an As dangling bond (backed by three Ga) with added F near the interface of HfO2 on GaAs(110), 0.9 Å into the GaAs from interface 1, the upper (110) face of GaAs against HfO2; HSE06 (remark: one site in one model; the site was built around H, so may be tight; a lower structure may be missing; the passivant doesn't stay bonded at the defect; the defect moves or rebonds away from this site; not checked against measurements); binding energy of F relative to an interstitial F 6.7 Å into the GaAs, E_F at the VBM of GaAs (positive = bound): 1.60 eV; dissociation energy to interstitial F 6.7 Å inside the GaAs, Fermi level at the middle of the GaAs band gap: 1.97 eV; F binding energy, interstitial reference 6.7 Å into the GaAs (positive = bound), n-type limit with E_F at the GaAs CBM: 1.97 eV